Simulation summary

## added Y atom in a-SiCN:H (H content 21 at.%), charge +1, mean over cells
r2SCAN results
remark: the glass is a bond-switching model; the guest binds to a flaw of the glass in some cells
Bader atomic charge of Y at the migration starting point: 2.03 e
initial-state total magnetic moment for migration: 0.0 μB
nearest-neighbor distance of Y in the initial state of migration: 2.12 Å
deformation energy of the glass, initial site of the hop: 3.66 eV

## substitutional Y on the Zr site in amorphous Ru50Zr50, mean over sites
r2SCAN results
remark: a learned potential made the glass
Bader charge of Y: 1.50 e
V_Bader(Y): 14.4 Å3
Y magnetic moment: 0 μB
distance from Y to its nearest neighbor: 2.64 Å

## clean Y2O3(111) (bixbyite, space group Ia-3), surface Y atom (bonded to 5 O, and to O of the adsorbate; 1.2 Å below the adsorbate-free surface's top heavy atom; one of 2 alike) beside intact adsorbed HCOOH, coverage 0.52 per nm²
r2SCAN on r2SCAN+rVV10 geometries results
remark: at best metastable, as a reacted form is lower
Bader charge on Y in the ground state: 2.20 e
Bader charge on Y in the core-hole state, including the charge of the hole: 2.51 e
peak-to-peak variation of the initial-state yttrium 3d5/2 shift among like atoms: 0.26 eV

## W2N (space group I41/amd), Y on W's site
r2SCAN results
Bader charge on Y: 1.54 e
local magnetic moment on Y: 0 μB
relaxation volume: 8.4 Å3
shortest Y-N interatomic distance: 2.25 Å